{"compound": "SnPb3S2Se2", "space_group": "Cm", "method": "HSE06", "remark": "doubtful: it includes the strain energy of another functional's geometry", "energy of mixing from Pb2SSe and Sn2SSe in the C2/m structure [meV/atom]": 2.726}
{"compound": "SnPbSSe", "space_group": "Cm", "method": "B3PW91", "remark": "doubtful: it includes the strain energy of another functional's geometry", "energy of mixing from Pb2SSe and Sn2SSe in the C2/m structure [meV/atom]": -7.555}